beta-WSi2, biaxially strained by -1% in the (10-10) plane
functional: r²SCAN+D3(BJ)
elastic strain energy: 4.769 meV/atom
average of the two in-plane principal stresses (tension taken as positive): -5.910 GPa

ScHAt2 (P63/mmc), constrained to the YHAt2 lattice
functional: HSE06+D3
remark: without LO-TO splitting
maximum zone-center phonon frequency (no LO-TO splitting): 860 cm⁻¹

SrAl2SnSi (I4mm)
functional: LDA
formation energy from the elements: -0.29 eV per atom

ordered AgGa0.5In0.5S2 (I-4)
functional: PBEsol
computed minimum direct energy gap: 0.599 eV

SnSi5 (P3m1), biaxially strained by +3% in the (0001) plane
functional: PBEsol on HSE06 bands + SOC
μn (directional avg., T = 300 K): 1209 cm² V⁻¹ s⁻¹
electron mobility at 300 K averaged over directions in the strained plane: 1794 cm² V⁻¹ s⁻¹
out-of-plane component of the electron mobility μn under in-plane strain (300 K): 37.64 cm² V⁻¹ s⁻¹
300 K hole mobility μp, avg. over crystal directions: 1992 cm² V⁻¹ s⁻¹
μh (strain-plane average, 300 K): 2741 cm² V⁻¹ s⁻¹
hole drift mobility perpendicular to the plane of strain (T = 300 K): 492.7 cm² V⁻¹ s⁻¹

Pt3Li2 (P-3m1)
functional: r2SCAN
300 K lattice-scattering resistivity in the basal plane: 3.398 μΩ cm
e-ph resistivity at 300 K (I ∥ c): 223.7 μΩ cm
EPC constant λ: 0.279
electron MFP at 300 K: 20.50 nm

SO3 (P21/c), biaxially strained by +1.5% in the (001) plane
functional: DD-RSH-CAM
computed E_gap: 10.90 eV

AgIn (P-1)
functional: PBEsol
density ρ: 9.010 g/cm3
mean NN distance: 2.814 angstrom
lattice parameter a: 3.379 angstrom
lattice parameter b: 4.983 angstrom
cell length c: 5.461 angstrom
average nearest-neighbor distance at the 9-coordinate Ag site: 2.898 angstrom

TaWMo2S8 (P3m1), biaxially strained by +1% in the (0001) plane
functional: r²SCAN+D3(BJ)
frequency of the lowest Γ-point optical mode (negative values denote imaginary frequencies): 17.86 cm⁻¹

DyNi2O6 (P-31m)
functional: r2SCAN
formation energy from the elements: -1.63 eV per atom

Ti3Mo3IrCu (R3)
functional: PBEsol
V/N: 14.8 Å^3/atom

Na2SeI4 (I4/mmm)
functional: DSH
computed E_gap: 2.83 eV

NbV2C2 (R-3m)
functional: MACE-MPA-0 (machine-learned potential)
elastic stiffness constant C44: 84.88 GPa
Poisson's ratio (Hill): 0.289
longitudinal sound velocity vl (polycrystalline): 7.630 km s⁻¹
vt (polycrystal): 4.153 km s⁻¹
Debye characteristic temperature from elastic data: 617.6 K

ordered AuGa0.5Al0.5Se2 (I-42m)
functional: vdW-DF-cx
remark: without LO-TO splitting
maximum zone-center phonon frequency (no LO-TO splitting): 355 cm⁻¹

RbSnInBr5Cl (P1)
functional: PBEsol
Γ-point frequency of the computational cell's topmost phonon branch: 225.2 cm⁻¹

Ir2Ag3 (R-3m)
functional: HSE06
V/N: 15.7 Å^3/atom

Cd3Se2Te (P3m1)
functional: PBEsol
frequency of the lowest Γ-point optical mode (negative values denote imaginary frequencies): 18.85 cm⁻¹

S (Cmcm), at 4 GPa
functional: r²SCAN+D3(BJ)
computed minimum direct energy gap: 1.113 eV

Hf3NbC2N2 (Pmm2)
functional: PBEsol
Debye characteristic temperature from elastic data: 571.3 K

LuScCu2O2Te2 (P4mm)
functional: rSCAN
computed minimum direct energy gap: 1.356 eV

Ti4AsN2S (P-6m2)
functional: PBEsol
DOS within ~0.2 eV of EF: 0.336 states/eV per atom
arithmetic mean of the Voigt and Reuss shear moduli: 132.0 GPa
Young's modulus (Voigt–Reuss–Hill average): 324.0 GPa
elastic stiffness constant C11: 343.0 GPa
elastic stiffness constant C12: 104.9 GPa
elastic stiffness constant C13: 132.1 GPa

BeCd3TeS3 (R3m), constrained to the BeHg3TeS3 lattice
functional: PET-MAD-S 1.6 (machine-learned potential)
remark: without LO-TO splitting
maximum zone-center phonon frequency (no LO-TO splitting): 464 cm⁻¹

wurtzite MgSe, +2.4% biaxial (10-10) strain at constant perpendicular cell length
functional: r2SCAN
computed minimum direct energy gap: 3.126 eV
measured: unstrained MgSe (zinc blende, F-43m): band gap = 4.05 eV (300 K)

Pt2AuCu (P4mm)
functional: PBEsol
V/N: 14.6 Å^3/atom

ordered Ba0.5Sr0.5HfO3 (R3), [0001], [11-20] shear strain component = +0.75%
functional: r2SCAN
low-frequency dielectric constant: 13.1

NiCo4Pd (P2/m)
functional: PBEsol
compression modulus: 231 GPa

Hf2ZrSe5S (Cm)
functional: PBEsol
electron band mass: 0.39 m₀

AuAsS2 (P-1)
functional: PBEsol
electron band mass: 0.40 m₀

AlScO3 (P21/m)
functional: PET-OMat-S (machine-learned potential)
frequency of the lowest Γ-point optical mode (negative values denote imaginary frequencies): 164.7 cm⁻¹
orientation-averaged phonon thermal conductivity at 300 K: 5.704 W/(m·K)
orientation-averaged phonon thermal conductivity at 300 K for isotopically pure material: 5.705 W/(m·K)

MgIr2Sn2 (P-3m1)
functional: optB88-vdW
remark: doubtful: it includes the strain energy of another functional's geometry
formation energy from the elements: -0.31 eV per atom

VRuPtAu (Pmmm), +3% biaxial (100) strain at constant perpendicular cell length
functional: MACE-MPA-0 (machine-learned potential)
elastic strain energy: 38.37 meV/atom
average of the two in-plane principal stresses (tension taken as positive): 12.56 GPa

In3PAs2 (Imm2)
functional: PBEsol
formation energy from the elements: -0.20 eV per atom